First-principles data

When SrPd$_5$(0001) deposited on SrZn$_2$P$_2$(0001) is calculated with r2SCAN+rVV10 (remark: this method failed a lab check: work of separation), the work per unit area to separate the interface into two free surfaces is 2.32 J/m^2. When BaZnO$_2$(10$\bar{1}$0) deposited on Si(111) is calculated with r2SCAN+rVV10, the smallest cross-interface atomic separation is 1.64 angstrom. When a GeSb$_2$Te$_4$(0001)/MgS(100) heterostructure is calculated with r2SCAN+rVV10 with HSE06 band edges, the VBM of GeSb$_2$Te$_4$ relative to MgS is 1.23 eV. When Ni$_2$Si(101) deposited on AlP(110) is calculated with r2SCAN+rVV10 (remark: this method failed a lab check: work of separation), the work per unit area to separate the interface into two free surfaces is 2.18 J/m^2. When a GaSb(100)/CuAlTe$_2$(001) heterostructure, lattice match 2 is calculated with HSE06 (remark: not checked against measurements), the VBM of GaSb relative to CuAlTe$_2$ is 0.31 eV and the CBM of GaSb relative to CuAlTe$_2$ is -1.15 eV. We ran r2SCAN+rVV10 on bcc W(100) deposited on SiO$_2$(001) (P4$_1$2$_1$2) and found that its smallest cross-interface atomic separation is 2.02 angstrom. We ran HSE06 + SOC on the AlAs/Ga$_{0.875}$Al$_{0.125}$As heterojunction, (110) orientation, at the in-plane lattice constant of GaAs and found that its CBM of Ga0.875Al0.125As relative to AlAs is -0.020 eV, its VBM of AlAs relative to Ga0.875Al0.125As is -0.508 eV, its calculated energy gap of AlAs is 1.969 eV and its calculated energy gap of Ga0.875Al0.125As is 1.441 eV. When the 4H-SiC(000$\bar{1}$)/TiSb interface is calculated with r2SCAN with HSE06 band edges (remark: this method failed its lab check), the Schottky barrier to the conduction band is 1.19 eV and the Schottky barrier to the valence band is 1.95 eV. We ran r2SCAN on a crystalline Mg/amorphous HfO$_2$ stack (remark: a learned potential made the glass; this method failed its lab check) and found that its effective metal work function is 3.329 eV. When P-6m2 MoP(0001) on Pa-3 PdAs2(111) is calculated with r2SCAN+rVV10, the work per unit area to separate the interface into two free surfaces is 4.33 J/m^2, the smallest cross-interface atomic separation is 2.46 angstrom and the work function of MoP minus that of PdAs$_2$ is -0.65 eV. When NbB2 on α-Ga2O3(0001) is calculated with r2SCAN, the interfacial energy is 0.55 J/m^2. We ran r2SCAN on the BAs(001)/ZrNi$_3$ interface and found that its interfacial energy is 0.86 J/m^2.